DFT-LDA gives Pt substituting for Ru (Pt_Ru) in AgRuSc4 (P4/mmm) (1 out of 4) (remark: doubtful: it includes the strain energy of another functional's geometry) a substitution energy of -0.96 eV.

HSE06 hybrid DFT gives Fe5Sb4 (Imm2) a calculated band gap of 0.00 eV.

EAM (force field) gives Ti2TaW2Mo4 (C2/m) a volume of 16.3 Å³/atom.

DFT (PBEsol) gives CsSSe2V (P-1) a density of states within about 0.2 eV of the Fermi level of 0.388 states/eV per atom, a spin polarisation near the Fermi level of -46.23 % and a largest spin moment on one atom of 0.429 μB.

HSE06 hybrid DFT gives a (110) slab of tin ditelluride (SnTe2) (Pa-3) (10.6 Å thin film) a calculated band gap of 0.90 eV.

HSE06 hybrid DFT predicts that Au2NiSc3 (P4/mmm) has a density of states within about 0.4 eV of the Fermi level of 0.524 states/eV per atom.

r2SCAN meta-GGA gives the neutral Cs vacancy (V_Cs) in AgCsRbSb (P2_1/m) (periodic cell with 32 atoms) a mean outward shift of the defect site's first shell of neighbours of -0.066 Å and a largest shift of a host atom of 0.687 Å.

MACE-MPA-0 (machine-learned potential) gives the neutral Pt vacancy (V_Pt) (next to 10 Cu and 2 Pt) in Cu7Pt3 (P-1) (Pt-rich limit, 30-atom supercell) a formation energy of 1.46 eV.